1. diamond cubic silicon in Fd-3m, cubic, (N_Si–Sn_Si) defect complex, most stable geometry for each charge state: HSE06 hybrid DFT lowest eigenvalue of the elastic dipole tensor in charge state 0 (positive for lattice expansion) -11.3 eV, second-largest principal component of the elastic dipole tensor for charge state 0 (positive if the defect expands the lattice) -11.3 eV, maximum eigenvalue of the elastic dipole tensor Pij for q = 0 (positive = expansive) 0.4 eV
2. reaction SiCH3* + H* → CH4* + Si* on Ru/Si-terminated CsCl-type RuSi(110): rev-vdW-DF2 C–Si distance in the transition state, breaking bond 2.23 Å, C-H bond length in the transition state (forming bond) 1.47 Å, magnitude of the TS imaginary frequency with the slab atoms held fixed 1253 cm-1, total net Bader charge of the adsorbed species in the TS geometry 0.20 e, ZPE difference between transition state and initial state -0.05 eV
3. nitrogen substituting for oxygen in amorphous indium gallium oxide with In:Ga = 1:5, O site with Ga nearest neighbors at 1.89, 1.93, 2.06 and 2.28 Å before doping, EC − EF = 0, energies referred to ½N2 and ½O2: r2SCAN meta-GGA (remark: a learned potential made the glass; not checked against measurements, and a related check on crystals missed; a single hole may be bound too weakly; one site in one model) defect formation energy E^f[X^q] for q = 0 4.98 eV
4. H at the [001] Σ13 (320) symmetric tilt grain boundary in fcc Cu, substituted for the most compressed Cu atom, one solute atom per 0.69 nm² of grain boundary: r2SCAN meta-GGA (remark: this method missed its lab check; the solute relaxes over 1 Å off that site) segregation energy with respect to the interstitial solute in bulk Cu (negative if bound) -0.05 eV
5. clean TiN(100) surface, surface Ti atom (bonded to 5 N, and to C of the adsorbate; 0.1 Å below the adsorbate-free surface's top heavy atom) beside reacted SiMe3Cl (split into C3H9Si (on N and Ti) and Cl (on Ti)), θ = 0.86 nm⁻²: PBEsol ΔSCF on r2SCAN+rVV10 geometries (remark: its lab check passed, but had no case like this; other products may be lower) ΔEB(Ti 2p3/2) relative to the substrate line -0.03 eV
6. hydrogen loss from adsorbed CHNH2 (CHNH2* → CHNH* + H*) on the Mo/Si-terminated (110) slab of tetragonal MoSi2: rev-vdW-DF2 N–H distance in the transition state, breaking bond 1.41 Å, magnitude of the TS imaginary frequency with the slab atoms held fixed 1231 cm-1, total net Bader charge of the adsorbed species in the TS geometry -1.50 e, ZPE difference between transition state and initial state -0.19 eV
7. *SiFI2 → *SiI2 + *F on t-WSi2(112) (tetragonal phase, Si-terminated): optB88-vdW//rev-vdW-DF2 (remark: the same calculation in rev-vdW-DF2 missed its lab check; the surface itself rearranges) reaction barrier measured from the adsorbed reactant 0.82 eV
8. w-AlN with 12.5% Ge and 4.17% compensating vacancies on the cation sublattice, zero stress, one Al40Ge6N48 special quasirandom structure (SQS): r2SCAN+rVV10 cell volume normalized per cation site 20.91 Å3, c-to-a ratio 1.603, internal parameter u averaged over the cell 0.3820